Computed values

Task: estimate the r2SCAN molecular dynamics result for the recoil ejection of HfS from the surface of monoclinic HfO2(-111) with oxygen replaced by sulfur at 5.3 per nm², starting from the clean surface (kick along the outward normal to the group HfS as a whole with ligands that it shared with its neighbours, which has 3 Hf-O, 2 Hf-S and 1 S-Hf bonds to the surface and whose Hf lies 1.44 Å below the highest atom, 1.31 nm² cell at 0 K, one trajectory after a recoil of 19.02 eV, the departing fragment being the kicked atoms with any ligands that hung on them, less any that have broken away) (remark: may be off, as the trajectory didn't conserve energy well).
Answer: sphere-integrated spin magnetization of the escaping fragment at 111.06 fs 0.00 Bohr magnetons, sphere-integrated spin magnetization of the escaping fragment at 135.06 fs 0.00 Bohr magnetons, sphere-integrated spin magnetization of the escaping fragment at 168.06 fs 0.00 Bohr magnetons, sphere-integrated spin magnetization of the escaping fragment at 216.06 fs 0.00 Bohr magnetons, sphere-integrated spin magnetization of the escaping fragment at 274.77 fs 0.00 Bohr magnetons and sphere-integrated spin magnetization of the escaping fragment at 334.42 fs 0.00 Bohr magnetons